Calculated properties

ThTe2Cl2 in C2/m; r2SCAN+rVV10; avg. Bader charge (Th) 2.30 e; avg. Bader charge (Te) -0.45 e; avg. Bader charge (Cl) -0.70 e
La2PdSn in Amm2; r2SCAN; per-atom electron population of the occupied Sn(5s) states 1.3; centroid of the occupied Sn 5s PDOS (E_F = 0) -7.21 eV; per-atom electron population of the occupied Sn(5p) states 3.0; centroid of the occupied Sn 5p PDOS (E_F = 0) -1.72 eV
CeIrGaH in P4/nmm; r2SCAN; atomic volume 16.3 Å^3/atom
Eu2RuH6 in Fm-3m; HSE06; computed band gap 1.84 eV
Na5Ni6O12 in P1; HSE06; computed band gap 1.92 eV
Ti2TaAl3 in Cmmm; r2SCAN (remark: metallic, and in good metals electrons carry most of the heat); Wiedemann–Franz electronic thermal conductivity at 300 K 40 W/(m K); K/G 1.65; compressional wave velocity 6.34 km/s; shear wave velocity 3.67 km/s; Debye velocity 4.07 km/s; Θ_D 480 K; minimal lattice thermal conductivity (k_min) 1.2 W/(m K)
C10H16N2S4 in P-1; r2SCAN+rVV10; shortest C–H bond length 1.09 Å; shortest C–N bond length 1.32 Å; shortest C–S bond length 1.65 Å
herbertsmithite (Cu3Zn(OH)6Cl2); r2SCAN+U; electric field gradient (EFG) V_zz at copper nuclei -15.8 ×10²¹ V/m²; Cu quadrupolar asymmetry parameter η_Q 0.10; abs(C_Q) for Cu 84.3 MHz; highest zero-field quadrupole resonance frequency of the Cu nuclei 42.2 MHz; electric field gradient (EFG) V_zz at zinc nuclei -3.34 ×10²¹ V/m²; Zn quadrupolar asymmetry parameter η_Q 0.05
LaCo8P5 in Pmmn; r2SCAN (remark: metallic, and in good metals electrons carry most of the heat); K/G 1.80; compressional wave velocity 6.56 km/s; shear wave velocity 3.71 km/s; Debye velocity 4.12 km/s; Θ_D 532 K; minimal lattice thermal conductivity (k_min) 1.5 W/(m K)
CrPd7Cu4 in C2/m; r2SCAN; mean Bader atomic volume of chromium 10.2 Å3; mean Bader atomic volume of palladium 15.8 Å3; mean Bader atomic volume of copper 11.2 Å3
La5Al2Bi in I4/mcm; r2SCAN; mean Bader atomic volume of lanthanum 29.5 Å3; mean Bader atomic volume of aluminum 33.9 Å3; mean Bader atomic volume of bismuth 43.6 Å3
Nb2PtSe2S4 in C2/m; r2SCAN+rVV10; perceptual lightness L* 64; CIE 1976 a* coordinate 1; yellowness (b*) -1; C* (CIELAB color) 2
Cu6Zn2Sn in C2/m; r2SCAN; per-atom electron population of the occupied Sn(5p) states 3.6; centroid of the occupied Sn 5p PDOS (E_F = 0) -4.04 eV
MgNi2Zn in I4/mmm; r2SCAN; real part of the dielectric constant at a wavelength of 633 nm -8.1; ε_2 at 633 nm 14
PrAlO3 in Pm-3m; r2SCAN; shear modulus of elasticity 152 GPa; elastic modulus (E) 370 GPa; Poisson ratio (ν) 0.22; theoretical density 6.72 g/cc; K 217 GPa; elastic anisotropy index Aᵁ 0.17
La2Pd3GaSn4 in P-4m2; r2SCAN; mean Bader atomic volume of lanthanum 23.8 Å3; mean Bader atomic volume of palladium 22.9 Å3; mean Bader atomic volume of gallium 19.7 Å3; mean Bader atomic volume of tin 23.3 Å3
Sr3AlP3 in Pnma; r2SCAN+rVV10; bulk modulus 48 GPa
CsRu2O8 in R-3m; r2SCAN; interband contribution to ε_2 at 3 eV 1.5; interband contribution to ε_2 at 5 eV 0.19
CaTi3(BO3)4 in C2; r2SCAN+U; largest magnetic moment from the spin density integrated over an atomic sphere 0.70 μB
Sr2Ca2Ag in I4_1/amd; r2SCAN; avg. Bader charge (Sr) 0.98 e; avg. Bader charge (Ca) 0.19 e; avg. Bader charge (Ag) -2.34 e
KLuGe2O6 in C2/c; r2SCAN; valence-band separation E_v1 − E_v2 0.04 eV
Li2TlAsS4 in I-42m; r2SCAN; in-plane (ab) hole effective mass 0.54 mₑ; hole mass parallel to the c-axis 1.9 mₑ
C12H8O3S in P-1; r2SCAN+rVV10 shifted to the HSE06 gap; long-wavelength index of refraction 1.85; electronic contribution to the dielectric constant 3.42; n(589 nm) 1.91; optical anisotropy Δn in the long-wavelength limit 0.443; birefringence value (Δn) at λ = 589 nm 0.509; Abbe coefficient 19
Ca6Tc3O14 in P3; r2SCAN; magnetization M 0.04 Bohr magnetons per atom